Within r2SCAN meta-GGA, a neutral vacancy on the Cu sublattice in CaY3CuAu3Si4 (space group #12) (Cu-rich chemical potentials) is found to have a formation energy E_f of 1.64 eV.
HAsO3 (space group #15) was studied in rev-vdW-DF2, where its D_calc equals 4.23 g/cm³ and its decomposition energy ΔEd (compound minus competing phases) equals 9 meV per atom.
Within the study of doping limits (r2SCAN, against HSE06's band edges), Mg3Ga6Al4Sn3P16 (space group #218) is found to have a p-type doping limit above the VBM of 0.93 eV, an n-type doping limit (E_CBM − EF) of 0.82 eV and a lower of the n-type and p-type doping limits of 0.82 eV.
Within a hydrogen-like model (on r2SCAN+rVV10's band mass), a vacancy on the N sublattice in CdAl2SnN4 (space group #7) (remark: a hydrogen-like estimate) is found to have a donor level below the CBM (DD-RSH-CAM) of 0.03 eV.